First-principles data

## F-decorated O vacancy near the interface of amorphous La2O3 on amorphous SiO2, 0.3 Å into the amorphous SiO2 from interface 1
hybrid DFT (HSE06) results
remark: one site in one model
net spin magnetic moment in charge state +1: 0.00 Bohr magnetons
d_min of the F atom (bond to Si, q = +1): 1.649 Å
IAO charge of the F atom, charge state +1: -0.48 e